Q: What does WC give for K2PdC2 (space group P-3m1) (-1.5% biaxial strain in the (10-10) plane) (remark: doubtful)?
A: The electron effective mass is 0.34 mₑ.

Task: estimate the DFT (PBE) result for MgZn4S5 (space group R3m).
Answer: volume 20.7 Å^3/atom

Task: estimate the DFT (LDA) result for rock-salt TiN (space group Fm-3m) (+1.5% biaxial strain in the (001) plane, other dimensions held).
Answer: D(E) averaged from about 0.2 eV below to about 0.2 eV above EF 0.424 states/eV per atom and average vF 7.010 10⁵ m/s

Task: estimate the r2SCAN+rVV10 result for CuInSb (space group I4mm) (remark: doubtful).
Answer: D(E) averaged from about 0.2 eV below to about 0.2 eV above EF 0.411 states/eV per atom and average vF 9.214 10⁵ m/s

Q: What does DFT (PBE) give for CoFeCTe (space group Pmn2_1)?
A: The theoretical band gap is 0.00 eV.

Task: estimate the DFT (r2SCAN) result for VSnTe4 (space group P3m1) (spins ferromagnetic).
Answer: D(E) averaged from about 0.4 eV below to about 0.4 eV above EF 0.668 states/eV per atom, spin polarization near the Fermi level 48.00 % and largest atomic spin magnetic moment 1.928 μ_B

Q: What does PET-OMat-S (machine-learned potential) give for Ni2MnGa (space group Fm-3m)?
A: The volume is 12.1 Å^3/atom.

Task: estimate the revTPSS result for Hg5Se2Te3 (space group Cm) (remark: doubtful: it includes the strain energy of another functional's geometry).
Answer: ΔHf -0.11 eV/atom

Q: What does DFT (LDA) give for HfZrN2 (space group P4/mmm) (-1.5% uniaxial strain along [110])?
A: The D(E) averaged from about 0.2 eV below to about 0.2 eV above EF is 0.315 states/eV per atom and the average vF is 9.905 10⁵ m/s.

Q: What does revPBE+D3(BJ) give for K4NaAgCl6 (space group Cmmm)?
A: The electron effective mass is 0.54 mₑ.

Measurements on BN (hexagonal, P63/mmc) find a formation enthalpy of -254.4 kJ/mol (298 K).
Q: What does DFT (LDA) give for BN (space group P-6m2)?
A: The ΔHf is 0.94 eV/atom.

Task: estimate the DFT (LDA) result for CsRb3F2Br2 (space group I4/mmm) (remark: doubtful).
Answer: mh* (harmonic average over directions) 2.671 mₑ